According to rev-vdW-DF2, H* on Si-terminated tetragonal WSi$_{2}$(112) with additional Si preadsorbed at a coverage of 9.6 nm⁻² (1.24 nm² surface supercell) (remark: the surface itself rearranges) has a net Bader charge on the adsorbate of -0.62 e, a work function change on adsorption of -0.26 eV and a highest harmonic wavenumber of the adsorbate of 2079 cm-1.

According to rev-vdW-DF2, AlH(CH$_{3}$) on the Al/Ir-terminated (110) surface of IrAl at an initial CH$_{3}$ coverage of 7.8 nm⁻² (1.02 nm² surface supercell) (remark: the surface itself rearranges; the layer rearranges into a higher form than its reference, and a lower one may exist) has a net Bader charge on the adsorbate of 1.03 e, a work function change on adsorption of -0.17 eV and a highest harmonic wavenumber of the adsorbate of 3012 cm-1.

According to rev-vdW-DF2, Hf(N(CH$_{3}$)$_{2}$)3(NH)* on Hf/N-terminated HfN(100) has a net Bader charge on the adsorbate of -1.02 e, a work function change on adsorption (one adsorbate per 1.54 nm²) of 0.03 eV and a highest harmonic wavenumber of the adsorbate of 3421 cm-1.

At the r²SCAN+rVV10 level, MeOH adsorbed on GaAs(100)-(2×2), ending in As dimers with one H each (coverage 0.78 per nm², intact) shows a net Bader charge on the adsorbate of -0.05 e and a vacuum level shift on adsorption of -0.25 eV.

At the rev-vdW-DF2 level, Rh(PF$_{3}$) adsorbed on Si-terminated MnP-structured RhSi(011) (b < a < c) precovered with 12.6 Si nm⁻² (1.58 nm² surface supercell) (remark: the search may have missed a lower arrangement of the layer) shows a net Bader charge on the adsorbate of -0.56 e, a work function change on adsorption of 0.10 eV and a highest harmonic wavenumber of the adsorbate of 818 cm-1.

According to r²SCAN+rVV10, CF4 adsorbed on Ge(100)-(2×1), with one Cl on each dimer atom (coverage 0.78 per nm², intact) has a net Bader charge on the adsorbate of -0.01 e and a vacuum level shift on adsorption of -0.01 eV.

At the r²SCAN+rVV10 level, InMe3 adsorbed on hydroxylated monoclinic ZrO2(-111), with 2.3 terminal OH, 2.3 bridging OH and 2.3 H2O per nm² (molecularly adsorbed at 0.75 per nm²) (remark: a bond of the surface opens) shows a net Bader charge on the adsorbate of -0.01 e and a vacuum level shift on adsorption of 0.07 eV.

According to rev-vdW-DF2, atomic B adsorbed on Rh(111) precovered with 23.5 B per nm² (1.57 nm² cell) (remark: the surface itself rearranges; the layer has a lower arrangement that the search missed; the search may have missed a lower arrangement of the layer) has a net Bader charge on the adsorbate of -0.09 e, a work function change on adsorption of -0.02 eV and a highest harmonic wavenumber of the adsorbate of 991 cm-1.

According to rev-vdW-DF2, Ni-terminated δ-Ni$_{2}$Si(100) (axes b < a < c) precovered with 5.7 CO per nm² with adsorbed atomic O (1.05 nm² surface supercell) has a net Bader charge on the adsorbate of -1.34 e, a work function change on adsorption of 0.10 eV and a highest harmonic wavenumber of the adsorbate of 723 cm-1.

At the rev-vdW-DF2 level, AlH(CH$_{3}$)$_{2}$* on Al-terminated θ-CuAl$_{2}$(001) with 6.8 I* per nm² already present (1.46 nm² surface supercell) (remark: the surface itself rearranges; an adsorbed state may be short-lived) shows a net Bader charge on the adsorbate of -0.08 e, a work function change on adsorption of -0.02 eV and a highest harmonic wavenumber of the adsorbate of 3026 cm-1.

According to rev-vdW-DF2, HCO on the Ru(0001) surface at a p-cymene precoverage of 0.6 molecules nm⁻² (1.59 nm² cell, cymene: p-cymene) (remark: an adsorbed state may be short-lived) has a net Bader charge on the adsorbate of -0.48 e, a work function change on adsorption of -0.07 eV and a highest harmonic wavenumber of the adsorbate of 2823 cm-1.

According to rev-vdW-DF2, CH$_{3}$O adsorbed on CO-precovered Mo(321) with 9.0 CO per nm² (1.11 nm² surface supercell) (remark: the layer has a lower arrangement that the search missed; the search may have missed a lower arrangement of the layer) has a net Bader charge on the adsorbate of -0.52 e, a work function change on adsorption of -0.47 eV and a highest harmonic wavenumber of the adsorbate of 3049 cm-1.